TcRaF6 (R-3m, No. 166) was studied in r2SCAN shifted to the HSE06 gap, where its direct absorption edge (α = 1 μm⁻¹) equals 4.46 eV, its theoretical excess of the optical onset over the energy gap equals 0.16 eV, its direct absorption edge (α = 10 μm⁻¹) equals 7.29 eV, its direct optical absorption coefficient α at λ = 589 nm equals 0.00 per μm and its ideal solar conversion efficiency of a 0.5 micron thick PV cell without phonon-assisted absorption equals 0.0 %.
Within r2SCAN+rVV10, Ca2LaUS6 (R3) is found to have a nearest-neighbour U–S distance of 2.63 Å, a nearest-neighbour Ca–S distance of 2.77 Å and a nearest-neighbour La–S distance of 2.82 Å.
Within r2SCAN+rVV10, NpBiCl6 (R-3, No. 148) is found to have a nearest-neighbour Bi–Cl distance of 2.72 Å and a nearest-neighbour Np–Cl distance of 2.74 Å.
Within r²SCAN, TlPa(BO3)2 (C2/c) is found to have an average Tl Bader charge of 0.83 e, an average Pa Bader charge of 3.11 e, an average B Bader charge of 2.42 e and an average O Bader charge of -1.46 e.